compound, space group, case, method, tuned amount of Fock exchange in the short range [%], ⟨r²⟩ − ⟨r⟩² of the Wannier function used for tuning [Å²]
KSc2InTe4, C2/m, -, an optimally tuned hybrid (PBE-based), 28.5, 6.20
SnP7, R-3, -, an optimally tuned hybrid (PBE-based), 20.5, 7.73
CsAlH2, Cmcm, -, an optimally tuned hybrid (PBE-based), 30.4, 5.04
K2AgAsSe4, I-42m, -, an optimally tuned hybrid (PBE-based), 33.2, 2.24
Cd3AsI3, Cm, permittivity: PBEsol, "an optimally tuned hybrid (PBE-based, from PBEsol's permittivity)", 46.6, 2.29
Na2GeN2, Ibam, -, an optimally tuned hybrid (PBE-based), 21.7, 1.53
Sc2Sb3Te3Br9, P31m, -, an optimally tuned hybrid (PBE-based), 24.8, 4.60
RbAg2BS3, Pmmn, -, an optimally tuned hybrid (PBE-based), 29.3, 2.05
I-Cu2WS4, I-42m, -, an optimally tuned hybrid (PBE-based), 22.2, 2.34
LiBaSF, P4/nmm, -, an optimally tuned hybrid (PBE-based), 35.8, 2.52
Cs2ZnBrCl3, Pnma, -, an optimally tuned hybrid (PBE-based), 49.5, 2.22
BaSi3P2Se4, C2, -, an optimally tuned hybrid (PBE-based), 34.4, 2.65
TlAgHgTeSe, Cmc21, -, an optimally tuned hybrid (PBE-based), 26.2, 3.75
LiLu5S8, C2/m, -, an optimally tuned hybrid (PBE-based), 32.0, 2.23
Rb3CuO2, P42/mnm, -, an optimally tuned hybrid (PBE-based), 23.1, 2.91
Rb2K4O3, P-3m1, -, an optimally tuned hybrid (PBE-based), 25.1, 1.49
BiAlO3, Cm, -, an optimally tuned hybrid (PBE-based), 22.4, 1.75
defect chalcopyrite CdGa2S4, -, -, an optimally tuned hybrid (PBE-based), 29.3, 2.53
Cs3OCl, R-3, -, an optimally tuned hybrid (PBE-based), 19.1, 2.17
LaAuO2(SeO4), P-1, -, an optimally tuned hybrid (PBE-based), 20.1, 0.90
chalcopyrite GaAlAs2, -, -, an optimally tuned hybrid (PBE-based), 28.6, 3.03
KHfIO6, P4/nmm, -, an optimally tuned hybrid (PBE-based), 27.8, 1.27
α-Sn2P2O7, -, -, an optimally tuned hybrid (PBE-based), 48.1, 1.87
vacancy-ordered double perovskite Cs2PdBr6, Fm-3m, -, an optimally tuned hybrid (PBE-based), 35.9, 3.38
antifluorite Rb2O, -, -, an optimally tuned hybrid (PBE-based), 22.6, 1.62
MgAl2Se4, R-3m, -, an optimally tuned hybrid (PBE-based), 38.9, 2.22
Rb2LiAlF6, Fm-3m, -, an optimally tuned hybrid (PBE-based), 45.2, 0.95
Hf2SnO6, Pbcn, -, an optimally tuned hybrid (PBE-based), 27.3, 1.01
CsRbLu2O4, P-6m2, -, an optimally tuned hybrid (PBE-based), 24.1, 1.63
Ba3GeWO8, R3m, -, an optimally tuned hybrid (PBE-based), 26.5, 2.47
rock salt CaSe, Fm-3m, -, an optimally tuned hybrid (PBE-based), 39.6, 2.35
GeO2, Cmmm, -, an optimally tuned hybrid (PBE-based), 31.8, 0.82